DFT results

crystal & space group & system & theory & calculated bandgap energy [eV] \\
\hline
YHSe2 & No. 11 & 2D sheet, number of layers: 1 & r²SCAN+rVV10 & 2.19 \\